## hexagonal La2Ru3Pt3B4 (space group P6/mmm)
DFT-PBEsol results
formation energy: -0.5 eV/atom

## monoclinic BaNi2As2 (space group C2/m)
DFT-PBE results
formation energy: -0.6 eV/atom

## cubic K3LaCl6 (space group Fm-3m)
vdW-DF-cx results
formation energy: -2.3 eV/atom

## orthorhombic Ni2CoIn3 (space group Cmmm)
DFT (LDA) results
formation energy: -0.2 eV/atom

## TaSi4C5 (space group Cm)
DFT-PBEsol results
remark: doubtful: it includes the strain energy of another functional's geometry
formation energy: -0.1 eV/atom

## rhombohedral ordered Sc0.8Al0.2N (space group R-3m)
DFT-PBE results
remark: doubtful: it includes the strain energy of another functional's geometry
formation energy: -1.8 eV/atom

## B2 TiRh (space group Pm-3m)
SevenNet-0 (machine-learned potential) results
formation energy: -0.8 eV/atom
measured: TiRh (phase not stated): formation enthalpy -143 kJ/mol (calorimetry at 1400 K, high-temperature mixing calorimetry)

## orthorhombic CoNiB (space group Ima2)
DFT (r2SCAN) results
remark: doubtful: it includes the strain energy of another functional's geometry
formation energy: -0.2 eV/atom

## orthorhombic CoZrSi2 (space group Pmn2_1)
DFT-PBE results
formation energy: -0.7 eV/atom

## monoclinic SiCO4 (space group P2)
DFT (r2SCAN) results
remark: doubtful: it includes the strain energy of another functional's geometry
formation energy: -1.9 eV/atom

## rhombohedral Cu4VNi3O8 (space group R-3m)
PBE+U results
formation energy: -1.1 eV/atom

## B1 HfN
DFT-PBEsol results
formation energy: -2.0 eV/atom
measured: formation enthalpy -369.2 kJ/mol, or -1.9132 eV/atom (298.15 K)

## Cu2Co5Ni (space group P4/mmm)
PET-OMat-S (machine-learned potential) results
formation energy: 0.1 eV/atom

## hexagonal ZrSe2 (space group P6_3/mmc)
r²SCAN+D3(BJ) results
formation energy: -1.4 eV/atom

## orthorhombic ordered Mg0.5Zn0.5SnO3 (space group Pmc2_1)
SevenNet-l3i5+D3(BJ) (machine-learned potential) results
formation energy: -1.9 eV/atom

## orthorhombic AuZn2Sn2 (space group Ccc2)
PBE+D3(BJ) results
remark: doubtful: it includes the strain energy of another functional's geometry
formation energy: 0.0 eV/atom

## orthorhombic AuAl (space group Cmmm)
DFT (r2SCAN) results
formation energy: -0.3 eV/atom
measured: AuAl (phase not stated): formation enthalpy -77.4 kJ/mol (assumed ordered)

## Lu4Y2O9 (space group R3)
DFT (r2SCAN) results
remark: doubtful: it includes the strain energy of another functional's geometry
formation energy: -3.8 eV/atom

## orthorhombic In3Na5O4 (space group Cmmm)
MACE-MPA-0 (machine-learned potential) results
formation energy: -1.0 eV/atom

## BaNa2S2 (space group P-3m1)
r²SCAN+D3(BJ) results
formation energy: -1.8 eV/atom

## hexagonal MnFeBi (space group P-62m)
PET-OMat-S (machine-learned potential) results
formation energy: 0.6 eV/atom

## rhombohedral GaInO3 (space group R3c)
SevenNet-l3i5 (machine-learned potential) results
formation energy: -1.7 eV/atom

## monoclinic ordered MoSSe0.25Te0.75 (space group Pm)
r²SCAN+D3(BJ) results
formation energy: -0.7 eV/atom

## BiF3 (space group P63/mmc)
PBE+D3(BJ) results
formation energy: -2.4 eV/atom
measured: BiF3 (phase not stated): formation enthalpy -909.2 kJ/mol (298.15 K)